Computed values

r²SCAN gives a neutral native Te interstitial in Mg1 Te7 Zn6 (R3m, no. 160) (42-atom cell, from the pure elements) a defect formation energy of 1.88 eV.
GGA-PBEsol predicts that a neutral P vacancy in Br5 P1 (Pbcm, no. 57) (48-atom cell, Br-rich) has a defect formation energy of -0.53 eV.
DFT-LDA gives Ge3 O4 Sn1 (P1, no. 1) (remark: doubtful: it includes the strain energy of another functional's geometry) a formation energy from the elements of -1.39 eV per atom.
optB88-vdW gives Si incorporated on the Al sublattice (site 2 of 7) in Al7 As4 P3 (R3m, no. 160) (1 in 21) (remark: doubtful: it includes the strain energy of another functional's geometry) a ΔE_sub of 2.41 eV.
r²SCAN predicts that a neutral Cu interstitial in Ga6Al2N5P3 (Cm) (32-atom cell, from the pure elements) has a defect formation energy of 2.85 eV.
GGA-PBEsol gives a B1 Co6 Ta2(1 1 1) slab (Fm3̄m, no. 225) (12.7 Å film) a total magnetic moment per atom of 0.16 μB per atom.
r²SCAN predicts that scheelite SrWO₄ has a calculated widest DOS gap near the Fermi level E_F of 4.965 eV and a calculated E_gap (HOMO-LUMO) of 4.965 eV.
HISS gives a sigma-Ni₂P₂O₇(0 1 0) slab (9.8 Å film) (remark: not the ground state) an E_vac − E_CBM of 3.30 eV.